Computed values

Zr2ZnAl (100) (space group I4/mmm, tetragonal) (slab thickness = 10.7 Å) was studied in r2SCAN+SOC, where its density of states within about 0.2 eV of the Fermi level equals 0.920 states/eV per atom.

Within PBEsol, the (100) surface of CoNi2Au3Sn6 (space group C2/m) (19.0 Å film) is found to have a density of states within about 0.2 eV of the Fermi level of 0.580 states/eV per atom.

CaMgCu (10-10) (space group P-62m, hexagonal) (slab thickness = 6.5 Å) was studied in r²SCAN, where its density of states within about 0.2 eV of the Fermi level equals 0.583 states/eV per atom.

ZrPd5Zn4 (space group P4/mmm) was studied in PBEsol, where its density of states within about 0.2 eV of the Fermi level equals 0.456 states/eV per atom.